First-principles data

gas-phase reaction AsMe2Et → AsMe2 + Et / CCSD(T)//PBE0-D3(BJ) / bond dissociation energy at 298 K (as an enthalpy) 263.0 kJ/mol
gas-phase reaction TiCl3(acac) → TiCl2(acac) + Cl, acac: acetylacetonato / CCSD(T)//PBE0-D3(BJ) / bond dissociation energy at 298 K (as an enthalpy) 298.4 kJ/mol
the gas-phase reaction Ca(MeCp)2 → Ca(MeCp) + MeCp / r²SCAN-D4//PBE0-D3(BJ) (remark: not checked against measurements) / bond dissociation energy at 298 K (as an enthalpy) 365.2 kJ/mol
gas-phase reaction SiMeCl3 → SiMeCl2 + Cl / CCSD(T)//PBE0-D3(BJ) / bond dissociation energy at 298 K (as an enthalpy) 464.1 kJ/mol